DFT results

With HSE06 on r2SCAN geometries, we obtain for an O atom (bonded to 4 In at 2.07 to 2.32 Å) in amorphous InGaZnO4 with a low mass density of 5.53 g cm⁻³ (quenched, defect-free, sample ID 3) (remark: such values missed their lab check; a learned potential made the glass; the sign means little, as η is near 1) a ¹⁷O C_Q of 2.51 MHz.
With DFT (r2SCAN), we obtain for an O atom (bonded to 4 In; 2.92 Å from the defect) at interstitial H (charge +1; as a hydroxyl; nearest metals Zn at 2.4 Å, In at 2.6 Å, Ga at 2.6 Å, In at 2.8 Å and In at 3.1 Å) in amorphous oxide with a metal composition of In:Ga:Zn = 5:1:3 (remark: such values missed their lab check; a learned potential made the glass) a ¹⁷O C_Q of -0.79 MHz and a quadrupolar asymmetry parameter η_Q of 0.58.